Computed values

NbMo2CrN4 (P3m1), B substituting for N (next to 6 Mo), 1 in 16
functional: hybrid DFT (HSE06)
substitution energy E_sub: 0.09 eV

monoclinic MgSnZn2O4 (Cm)
functional: DFT (PBEsol)
remark: doubtful
hole effective mass mh* harmonically averaged over directions: 2.016 mₑ

Co5CuAl6 (Cmmm)
functional: rVV10
N(E) within ~0.4 eV of EF: 0.524 states/eV per atom
spin polarization near EF: 14.00 %
largest atomic spin magnetic moment: 0.441 μB

hexagonal Hf2Ge (P-62m), neutral hydrogen interstitial defect, 27-atom cell
functional: HSE12s
N(E) within ~0.4 eV of EF: 0.310 states/eV per atom